Simulation summary

We ran HSE06 hybrid DFT on the Sb_S defect in zinc blende CdS and found that its nearest-neighbour Sb–Cd distance, charge state 0 is 2.71 angstrom and its off-center displacement of Sb (charge state 0) is 0.02 angstrom.
When the F-transfer step from adsorbed MoO2F2 to the Mo(111) surface, MoO2F2* → MoO2F* + F* is calculated with rev-vdW-DF2 (remark: this method puts whole depositions too far uphill), the reaction energy for separately adsorbed reactants and products is -0.37 eV.
We ran DD-PBE0 on substitutional N at the O site in a-InGaZnO with In:Ga:Zn = 1:1:2 (where the removed O had bonds to Ga (1.92 Å), Zn (1.94 and 2.03 Å) and In (2.20 Å)) (remark: a learned potential made the glass; not checked against measurements, and a related check on crystals missed; one site in one model) and found that its (+1/−1) thermodynamic transition level below the conduction band edge is 1.44 eV and its (+1/−1) thermodynamic transition level above the valence band edge is 2.01 eV.
We ran rev-vdW-DF2 on the band of the antisymmetric Si-O stretch of O bonded to two Si (one mode per cell) at the reacting site before the step O-SiHCl2* + H2O → O-SiHCl(OH)* + HCl (earlier: SiHCl3 binds at O-H and loses Cl as HCl) on amorphous SiO2 with 4.1 OH per nm² (1.5 nm² cell) (remark: such values missed their lab check in r2SCAN+rVV10; one small patch, and a learned potential made the glass) and found that its vibrational frequency in the harmonic approximation is 1104 1/cm.
We ran TASK on CrB-type BNb (Cmcm) (remark: not checked against measurements) and found that its product of bulk resistivity and electron mean free path for current along a, with constant mean free path is 19.1 ×10⁻¹⁶ Ω m², its ρλ along the b axis at constant λ is 12.9 ×10⁻¹⁶ Ω m², its c-axis ρ₀λ figure of merit in the constant-mean-free-path approximation is 12.6 ×10⁻¹⁶ Ω m² and its (ρ₀λ)_avg, average over transport directions, constant mean free path is 14.3 ×10⁻¹⁶ Ω m².
When the Ge_Zr defect in monoclinic O2Zr (P21/c) (net magnetization 1 μB (q = -1), 0 μB (q = -2)) is calculated with HISS (remark: one charge is never the lowest (negative U); the host also self-traps holes; such barriers missed their lab check, and real ones can be far lower), the E_b,p (classical, CC diagram, q = -2 before capture) is 1.92 eV and the Marcus hole-capture barrier, q = -2 is 1.66 eV.
When a Ga atom (neighbours O at 1.84, 1.86, 1.91 and 1.94 Å; nearest metal Ga at 2.81 Å; 3.99 Å from the defect) at an O vacancy (charge +1; the missing O was bonded to 1 Ga and 2 Zn; nearest metals Ga at 1.8 Å, Zn at 2.6 Å, Zn at 2.8 Å, In at 3.0 Å and Ga at 3.7 Å) in low-density amorphous InGaZnO4 (4.75 g/cm³) is calculated with LAK on r²SCAN geometries (remark: a learned potential made the glass; this form is never the stable one in HSE06), the s contribution to the local spin moment in the PAW sphere is 0.001 electrons, the atomic p spin population (PAW sphere) is -0.001 electrons and the spin-up minus spin-down d occupation in the atom's PAW sphere is 0.002 electrons.
When the short-circuited TiN(111)/Pca2_1-Hf0.5Zr0.5O2(001)/TiN(111) heterostructure with each electrode terminated by its Ti plane (thickness 8 cation planes, ordered alloy, NaCl-type TiN strained to the film, abrupt single-domain model, cubic fluorite as the polarization reference, top interface with 1/2 additional F per outermost cation, polarization up (toward the top)) is calculated with HSE06 band edges on the r²SCAN+rVV10 line-up (remark: this method missed its lab check; sensitive to spin), the Schottky barrier for electrons Φ_Bn (P away from the contact) is 1.37 eV, the n-type Schottky barrier with polarisation pointing towards the interface is 1.17 eV, the p-type SBH (polarization away from the interface) is 4.41 eV and the Schottky barrier for holes Φ_Bp (P toward the contact) is 4.61 eV.
When a C atom (bonded to H, N and C; one of 2 alike) of intact adsorbed pyridine on clean monoclinic HfO2(-111) surface (at a coverage of 0.76/nm²) is calculated with PBEsol ΔSCF on r²SCAN+rVV10 geometries (remark: its lab check passed, but had no case like this), the binding energy E_b of the carbon 1s level with respect to the vacuum level of the surface without adsorbates (calibrated to one measured line) is 291.40 eV.
We ran RPBE on NiSi (nickel silicide) (Pnma) (MnP prototype, b < a < c setting, pure shear stress on (101) along [010], other strains free to relax) (remark: the same calculation in r2SCAN missed its lab check; not well converged with the k-mesh, so an early peak may not be real) and found that its theoretical shear strength at the first true-stress peak is 9.95 GPa.
When regular Si-O bond near the a-SiO2/a-InGaZnO4 interface (0.1 Å into the amorphous InGaZnO4 from interface 2, total charge 0, reaction: Si-O + H2 → Si-H + H-O) is calculated with RPBE (remark: one path at one site in one model; an end point may not be fully relaxed; more than one step, with one saddle converged; not checked against measurements), the energy at the top of the minimum-energy path relative to the unreacted neutral site and isolated H2 is 2.50 eV.
We ran r²SCAN-D4//PBE0-D3(BJ) on gaseous RuF3 and found that its energy of the doublet relative to the quartet is 55.3 kJ/mol.
We ran HISS on interstitial oxygen in amorphous indium gallium oxide (In:Ga = 1:2) (where at net charge 0 the defect is a peroxide dumbbell, its two O ends bound to Ga at 1.90/2.05 Å and 1.97/2.01 Å respectively) (remark: a learned potential made the glass; not checked against measurements, and a related check on crystals missed; a single hole may be bound too weakly; one site in one model; includes a lasting rearrangement of the glass) and found that its (0/−1) thermodynamic transition level below the conduction band edge is 1.32 eV and its (0/−1) thermodynamic transition level above the valence band edge is 2.69 eV.
When free-standing 2H-MoTe2 monolayer with Zr at the Mo site is calculated with rev-vdW-DF2, the favoured charge state q for E_F in the middle of the gap is -1 e.
When free-standing rs-MgO(110) (bulk space group Fm-3m, thickness of 10 cation layers) (2×2 in-plane cell, uptake of 7 H2O per face per 50 Å²) is calculated with one-shot HSE06 on r²SCAN+rVV10 orbitals and geometries (remark: not checked against measurements; some molecules are loosely bound and turn easily; sensitive to the arrangement of H; the k-mesh can miss a band edge), the ionization energy averaged over both surfaces is 7.87 eV, the E_vac − E_CBM averaged over both faces is 1.33 eV and the calculated bandgap (counting any surface states) is 6.53 eV.
We ran PBE0-D3(BJ) on r²SCAN+rVV10 geometries on the reaction Ge-S + HF → Ge-F + H-S of one molecule with one Ge-S bond in amorphous GeS2 (at one 2.35 Å bond picked for a low transition state, with the attacked Ge bonded to 2 S, and the leaving S to 2 Ge at an angle of 83° to the bond) (remark: barely checked against measurements; a learned potential made the glass; probably about 0.2 eV too low, to judge by coupled cluster on molecules; the attacked bond doesn't fully break) and found that its energy of the transition state with respect to the separated reactants (free molecule and glass) is 0.19 eV and its activation barrier ΔE‡ referenced to the molecule's most stable precursor state at the bond is 0.40 eV.
When atomic Ti adsorbed on Si-terminated C54-TiSi2(111) precovered with 2.2 Ti(Cp) per nm² (1.82 nm² surface supercell) is calculated with r²SCAN+rVV10//rev-vdW-DF2 (remark: the same calculation in rev-vdW-DF2 missed its lab check on clean surfaces; the program warned about an electronic state; the clean surface's cell may differ in width), the shift in adsorption energy vs. the clean surface (positive if weaker) is 0.25 eV.
When an In atom (bonded to 5 O; to 6 O without the defect; 2.56 Å from the defect) at an O vacancy (charge +2; the missing O was bonded to 1 In and 3 Zn; nearest metals Zn at 2.0 Å, Zn at 2.3 Å, In at 2.6 Å, Zn at 2.7 Å and Zn at 3.3 Å) in amorphous In-Zn-O with In:Zn = 1:3 is calculated with r2SCAN meta-GGA (remark: not checked against measurements; a learned potential made the glass; without the cell's charged background, about 0.2 eV higher per unit of positive charge; with the core hole its sign may differ), the initial-state In 1s core-level shift (CLS) from the mean In binding energy in the defect-free film is 0.36 eV and the In 1s BE shift (initial state only, same atom, defective minus pristine) is 0.02 eV.
We ran r²SCAN+rVV10//PBE0-D3(BJ) on the gas-phase reaction Ti(CH3CH(CH3)O)4 → Ti(CH3CH(CH3)O)3 + CH3CH(CH3)O (remark: not checked against measurements) and found that its enthalpy change for the reaction at 298 K is 409.1 kJ mol⁻¹.
We ran rev-vdW-DF2 on solid Sn(C8H4F13S)4 (C8H4F13S has SMILES FC(F)(F)C(F)(F)C(F)(F)C(F)(F)C(F)(F)C(F)(F)CC[S-]) (molecular crystal, SG C2/c, 2 f.u./primitive cell) (remark: this method missed its lab check on differences between like compounds; this functional's sublimation energies depend on the pseudopotentials) and found that its static-lattice sublimation energy is 254.6 kJ mol⁻¹, its sublimation enthalpy at 298 K, estimated as the static lattice energy magnitude minus 2RT is 249.7 kJ mol⁻¹, its energy required to separate the crystal into isolated molecules frozen at their crystal geometry is 302.8 kJ mol⁻¹ and its energy of the gas-phase optimised molecule relative to the isolated molecule in its crystal conformation is -48.2 kJ mol⁻¹.
We ran r²SCAN on r²SCAN+rVV10 geometries on As substituting for N at the 180° domain wall on (10-10) in wurtzite AlN (zigzag IDB* wall, defect charge q = 0, A_wall = 185 Å² per defect, flat-wall switching path) (remark: not checked against measurements) and found that its ΔE‡ of the domain-wall step through the defect, easier direction is 5.898 eV, its barrier to the wall stepping through the defect in the less favourable direction is 5.965 eV, its overall migration barrier of the domain wall past the defect in the easier direction is 6.066 eV, its highest overall energy barrier for domain-wall motion past the defect in the harder direction is 6.105 eV and its energy barrier for moving the defect-free domain wall over the same wall area is 6.017 eV.
When a single titanium atom on the (111) face of copper (unreacted with the surface) is calculated with DFT (PBEsol) (remark: the same calculation in r2SCAN+rVV10 missed its lab check), the adatom binding energy E_b, free-atom reference (positive = bound) is 3.84 eV.
We ran r²SCAN-D4//ωB97X-D3(BJ) on the gas-phase dissociation AlMe2(Me-amd) → AlMe(Me-amd) + CH3 (Me-amd: N,N'-dimethylacetamidinato) (remark: not checked against measurements) and found that its bond dissociation energy (BDE) at 0 K is 3.35 eV.
We ran HSE06 ΔSCF on r²SCAN+rVV10 geometries on a Zn atom (in C2H5O3Zn; bonded to C, and to 2 O of the surface) of the adsorbed product of the step O-ZnEt* + O3 → O-Zn(CH2CH2-OOOH)* (earlier: ZnEt2 binds at O-H and loses Et as C2H6) on hydroxyl-covered wurtzite-type ZnO(0001) bearing 5.6 bridge-bonded OH groups per square nanometer (at a coverage of 0.92/nm²) (remark: not checked against measurements; the slab has an unscreened polarization field; the product may have lower forms) and found that its core-level Zn 2p3/2 binding-energy shift (relative to Zn bonded to 2 C in gaseous ZnEt2) is -3.49 eV.
We ran ωB97M-V//r²SCAN+rVV10 on the reaction OH* + aniline → NHPh* + H2O on non-crystalline TiO2 with 4.1 surface OH groups per square nanometer (1.46 nm² surface unit cell) (remark: r2SCAN+rVV10 missed its lab check on barriers; one patch of a glass that a learned potential made) and found that its surface reaction barrier starting from the adsorbed state is 1.28 eV and its apparent barrier (transition state vs. separated reactants) is -0.09 eV.
When Sn(OH)3–OSn(OH)3 + H3O⁺(aq) (Sn–O acid hydrolysis, SnO2 cluster model) (1 further explicit water, etchant at 1 mol/L, hydrolysis) is calculated with LC-ωPBE-D3(BJ)/SMD//B3LYP-D4 (remark: this method missed its lab check; the metal has fewer neighbors than in many solids, so may react far more easily than its film; the metal may hold too few waters; with so few waters the separated reactants lie too high, so the etchant seems too reactive; ωB97M-V's barriers on metals are below measured ones; forms with a further bridge, which can be much lower, were left out), the Gibbs free energy barrier at 25 °C (largest rise from the reactants or any preceding minimum) is 35.6 kJ mol⁻¹ and the common logarithm of the transition-state theory (TST) rate per bond per second in 1 molar etchant at 25 °C is 6.6.
We ran r²SCAN-D4//ωB97X-D3(BJ) on gaseous Rh(OH)⁺ (quartet, cation of: hydroxorhodium) (remark: the doublet is spin-contaminated, so the true gap may differ much; a ground state's spin is unsure) and found that its doublet-state electronic energy with respect to the quartet state is 0.17 eV.
When the Zr_Ge defect in orthorhombic GeSe is calculated with r²SCAN+rVV10 with HSE06 band edges (remark: a further charge may be stable), the maximum stable charge state, q_max is 2 e and the lowest charge state that is stable is 0.00 e.
When a 2Si+1Ga-backed N dangling-bond trap near Si3N4 on polar-face Al0.25Ga0.75N (1.1 Å into the amorphous Si3N4 from interface 1, the metal face, (0001), of Al0.25Ga0.75N against Si3N4, total charge 0, reaction: N-H + H′2 → N-H′ + HH′) is calculated with HSE06 hybrid DFT (remark: one path at one site in one model; an end point may not be fully relaxed; the path dips below its start; not checked against measurements), the initial state (IS) energy with the noninteracting neutral passivated defect and H2 gas molecule as the reference is 1.96 eV.
When the oxidation of the Ge–H bond in the SiGe cluster model GeH2(SiH3)–H by HO2⁻ in water (one-step oxidation, [etchant] = 1 M, 3 extra explicit H2O) is calculated with ωB97M-V/SMD//B3LYP-D4 (remark: this method missed its lab check; B3LYP-D4 and ωB97M-V disagree, so the saddle may be misplaced; probably too high, as this functional overestimates saddles with a long O-O bond; ωB97M-V's barriers for Ge and SiGe are far above those from measured etch rates), the gas-phase ΔE_el part of the activation Gibbs energy at 25 °C is 91.2 kJ mol⁻¹, the implicit solvation term in ΔG‡ (25 °C) is 6.9 kJ mol⁻¹, the contribution of the zero-point energy change to the free energy of activation at 25 °C is -4.4 kJ mol⁻¹, the thermal enthalpy contribution to ΔG‡ at 25 °C is 2.6 kJ mol⁻¹ and the −TΔS‡ at 25 °C is 41.4 kJ mol⁻¹.
We ran rev-vdW-DF2 on N2* cracking to 2 atomic N* on a CoSi2(110) slab with an Co/Si mixed termination (remark: not checked against measurements) and found that its reaction energy for separately adsorbed reactants and products is -0.05 eV.
When adsorbed HCN on Al/Ir-terminated IrAl(110) is calculated with RPBE//rev-vdW-DF2 (remark: the same calculation in rev-vdW-DF2 missed its lab check on binding energies), the free energy of adsorption with harmonic vibrational contributions at 200 °C and 10 Pa is 0.73 eV, the free energy of adsorption with harmonic vibrational contributions at 300 °C and 10 Pa is 0.98 eV and the free energy of adsorption with harmonic vibrational contributions at 400 °C and 10 Pa is 1.23 eV.